Simulation summary

At the HSE level, the Au_i defect in α-quartz silica (spin magnetic moments of 1 and 0 μB in charge states 0 and -1, respectively, metastable in charge state 0) (remark: one charge is never the lowest (negative U); from an extrapolated curve; such barriers missed their lab check, and real ones can be far lower) shows a classical hole-capture energy barrier from the crossing of the configuration-coordinate curves, initial charge -1 of 1.77 eV. According to r²SCAN, the N_i defect in β-silicon nitride (spin magnetic moments of 1 and 0 μB in charge states 0 and -1, respectively, metastable in charge state -1) (remark: such barriers missed their lab check, and real ones can be far lower) has an Eb,n (classical, CC diagram, q = 0 before capture) of 1.05 eV, a Marcus barrier for electron capture in charge state 0 of 0.87 eV and a Marcus hole-capture barrier, q = -1 of 0.43 eV.